Calculated properties

N_O near the interface of the SiO2-capped polar faces of GaN (2.3 Å into the amorphous SiO2 from interface 1, the Ga face, (0001), of GaN against SiO2, at a site bonded to 2 Si) was studied in HSE06 (remark: one site in one model), where its net spin moment, q = +1 equals 2 μ_B, its d(N–Si), shortest bond of the N atom, q = +1 equals 1.793 Å, its q_IAO(N), charge state +1 equals -0.34 e and its largest local magnetic moment by Hirshfeld analysis, on N, charge state +1 equals 1.55 μ_B.

O vacancy with added H near the amorphous SiO2/amorphous InGaZnO4 interface (5.6 Å into the amorphous SiO2 from interface 2) was studied in HSE06 (remark: one site in one model; the passivant doesn't stay bonded at the defect; its depth differs with its charge), where its net spin moment, q = +2 equals 1 μ_B, its d(H–O), shortest bond of the H atom, q = +2 equals 0.991 Å, its q_IAO(H), charge state +2 equals 0.43 e and its largest local magnetic moment by Hirshfeld analysis, on Si, charge state +2 equals 0.70 μ_B.

an As vacancy with added H near the interface of Al2O3 on As-terminated GaAs(001) (0.7 Å into the GaAs from interface 1, the upper As-terminated (001) face of GaAs against Al2O3) was studied in HSE06 (remark: one site in one model; its depth differs with its charge), where its net spin moment, q = -1 equals 1 μ_B, its d(H–Al), shortest bond of the H atom, q = -1 equals 1.650 Å, its q_IAO(H), charge state -1 equals -0.23 e and its largest local magnetic moment by Hirshfeld analysis, on As, charge state -1 equals 0.63 μ_B.

O_i at the SiO2/Al0.25Ga0.75N interface for both polarities of Al0.25Ga0.75N (0.3 Å into the amorphous SiO2 from interface 2, the N face, (000-1), of Al0.25Ga0.75N against SiO2, bonded to 1 Ga + 1 O + 1 Si at charge +2, bonded to 1 Ga + 1 Si at charge -2) was studied in HSE06 (remark: one site in one model; the defect moves or rebonds away from this site), where its net spin moment, q = +2 equals 0.00 μ_B, its nearest-neighbor distance of the O atom, to O, charge state +2 equals 1.459 Å and its q_IAO(O), charge state +2 equals -0.38 e.

Within HSE06, an O3≡Ge• dangling bond near the GeO2/Ge(111) interface (5.9 Å into the amorphous GeO2 from interface 2) (remark: one site in one model; its depth differs with its charge) is found to have a net spin moment, q = +1 of 0.00 μ_B, a d(Ge–O), shortest bond of the Ge atom, q = +1 of 1.710 Å and a q_IAO(Ge), charge state +1 of 1.68 e.

Within HSE06, interstitial O near the interface of amorphous Al2O3 on amorphous InGaZnO4 (0.9 Å into the amorphous Al2O3 from interface 2, bonded to 2 O at charge +2, bonded to 3 Al at charge -2) (remark: one site in one model) is found to have a net spin moment, q = -1 of 1 μ_B, a d(O–Al), shortest bond of the O atom, q = -1 of 1.837 Å, a q_IAO(O), charge state -1 of -0.56 e and a largest local magnetic moment by Hirshfeld analysis, on O, charge state -1 of 0.69 μ_B.

an O vacancy with added NH near the interface of amorphous HfO2 on amorphous In2O3 (1.0 Å into the amorphous HfO2 from interface 1) was studied in HSE06 (remark: one site in one model; the passivant doesn't stay bonded at the defect; the defect moves or rebonds away from this site; its depth differs with its charge), where its net spin moment, q = +5 equals 1 μ_B and its largest local magnetic moment by Hirshfeld analysis, on N, charge state +5 equals 0.54 μ_B.

Within r²SCAN, an extra Mo atom in hydrogenated amorphous silicon nitride (SiN:H) with 20% H (charge 0, mean over cells' lowest sites) (remark: the glass is a bond-switching model) is found to have a total magnetization of 1 μ_B.